First-principles data

DFT (PBEsol) run on YSc3O8 (Cm) finished: electron effective mass = 1.55 electron masses
PET-OMat-S (machine-learned potential) run on Ti2O (Pnnm) finished: volume = 12.2 Å³ per atom
hybrid DFT (HSE06) run on In2Al2NP3 (Pmm2) finished: volume = 19.9 Å³ per atom
DFT (LDA) run on SnCdS2 (P-3m1), on the lattice of SnHgS2 finished: density of states within about 0.2 eV of the Fermi level = 0.209 states/eV per atom, mean Fermi velocity = 3.819 10⁵ m/s